Computed values

Crystal  Case  Functional  Remark  Result
amorphous In-Ga mixed oxide with a molar In-to-Ga ratio of 1:5  Ga atom (neighbours O at 1.82, 1.87 and 1.87 Å; H at 1.53 Å; nearest metal Ga at 3.13 Å; 1.53 Å from the defect) at interstitial H (charge -1; as H on metal; nearest metals Ga at 1.5 Å, In at 2.2 Å, Ga at 2.7 Å, Ga at 3.1 Å and Ga at 3.2 Å)  HSE06 on r2SCAN geometries  such values missed their lab check; a learned potential made the glass; usually not the lowest form at this charge; the sign means little, as η is near 1  ⁷¹Ga QCC (C_Q) -20.6 MHz; quadrupole asymmetry parameter η 0.93
amorphous Ga-Zn mixed oxide with a molar Ga-to-Zn ratio of 1:1  Ga atom (bonded to 4 O; to 5 O without the defect; 2.21 Å from the defect) at an O vacancy (charge 0; the missing O was bonded to 1 Ga and 3 Zn; nearest metals Zn at 1.4 Å, Zn at 1.8 Å, Zn at 2.1 Å, Ga at 2.2 Å and Ga at 3.5 Å)  DFT-r2SCAN  such values missed their lab check; a learned potential made the glass  ⁷¹Ga QCC (C_Q) 30.3 MHz; quadrupole asymmetry parameter η 0.14
amorphous In-Ga-Zn oxide (In:Ga:Zn = 1:4:1)  Ga atom (bonded to 5 O; 3.91 Å from the defect) at an O vacancy (charge 0; the missing O was bonded to 1 In and 3 Ga; nearest metals Ga at 1.5 Å, Ga at 2.0 Å, Ga at 2.4 Å, In at 2.5 Å and Ga at 3.2 Å)  HSE06 on r2SCAN geometries  such values missed their lab check; a learned potential made the glass  ⁷¹Ga QCC (C_Q) -16.1 MHz
amorphous Ga$_{2}$O$_{3}$ (a-Ga$_{2}$O$_{3}$)  Ga atom (bonded to 5 O; 3.79 Å from the defect) at an O vacancy holding one H (charge +1; as H on metal; the missing O was bonded to 3 Ga; nearest metals Ga at 1.8 Å, Ga at 2.2 Å, Ga at 2.3 Å, Ga at 3.1 Å and Ga at 3.6 Å)  DFT-r2SCAN  such values missed their lab check; a learned potential made the glass  ⁷¹Ga QCC (C_Q) 11.7 MHz; quadrupole asymmetry parameter η 0.57